## m-zirconium oxide, defect pair of H in an interstitial position and Nb on the Zr site, charge -1, spin 1/2, about C1 symmetry, nucleus: Zr with 7 O at 2.07 to 2.27 Å, 3.53 Å from the atom with the most spin
DD-PBE0 on HSE06 geometries results
remark: hardly checked against measurements for such a metal; the isotropic part is numerically unsure by about 3 MHz; the isotropic part lacks core polarization
isotropic hyperfine parameter a for zirconium-91: -4.79 MHz

## HfZrO4 [Pc], F on O's site next to Ti on Hf's site, polar orthorhombic phase, Hf and Zr in alternate (001) planes, charge -1, spin 1, on the O site with 2 Hf and 1 Zr at a mean 2.11 Å, about C1 symmetry, nucleus: Zr with 7 O at 2.05 to 2.26 Å, 3.89 Å from the atom with the most spin
r2SCAN on HSE06 geometries results
remark: hardly checked against measurements for such a metal; the isotropic part is numerically unsure by about 3 MHz; the isotropic part lacks core polarization; in a test radical the isotropic part was over 25% off the all-electron value
isotropic hyperfine parameter a for zirconium-91: -0.69 MHz